Computed values

r2SCAN+rVV10 gives CsVBr3 (Pm-3m) a B0 of 34 GPa.